First-principles data

When a Ti atom (in C9H21O3Ti; bonded to 3 O, and to O of the surface) of the adsorbed product of the step O-H* + Ti(OiPr)4 → O-Ti(OiPr)3* + iPrOH on (111) facet of In2O3 in the bixbyite structure, hydroxylated to 3.4 bridging OH per nm² (surface concentration Γ = 0.56 nm⁻²) is calculated with r2SCAN+rVV10 (remark: the product may have lower forms), the Ti-O bond length (min) is 1.80 Å, the maximum bond distance r_max(Ti–O) is 1.91 Å, the titanium–oxygen bond distance to the surface is 1.70 Å and the vertical offset Δz from the highest non-H atom of the pre-adsorption surface is 1.3 Å.